Calculated properties

Al substituting for Zr at the 180° domain wall on (100) in ferroelectric orthorhombic (Pca2_1) ZrO₂, defect at (0, 0, 0) of the nonpolar prototype cell, charge state -1, one per 51 Å² of a wall that preserves the tetragonal pattern and polar-layer registry
functional: PBEsol on r2SCAN+rVV10 geometries
remark: not checked against measurements; the fixed cell favours places midway through a step; the wall is held partway through a step, so it depends on the defects' spacing; uncorrected for its images' field, which can attract the wall
trapping energy of the defect at the domain wall, positive if attractive: 0.096 eV